Calculated properties

MgO (Fm-3m), B on Mg's site next to Na on Mg's site, charge +1, spin 1/2, about C1 symmetry, nucleus: Mg with 6 O at 2.02 to 2.12 Å, 2.11 Å from the atom with the most spin by DD-PBE0 on HSE06 geometries (remark: the sign means little, as η is near 1) => quadrupole coupling eQVzz/h of ²⁵Mg 3.67 MHz
Ir at the Cu(111)/β-Si3N4(0001) coincidence interface, substitution at the most open Cu site, coverage one solute per 0.50 nm², 9 and 1 surface cells matched, relative rotation 0°, Si3N4 strained -0.3% and -0.3% by DFT (r2SCAN) (remark: not checked against measurements; an idealized interface, with no sites tried inside the Si3N4) => segregation energy from a substitutional site in bulk Cu (negative if bound) 0.35 eV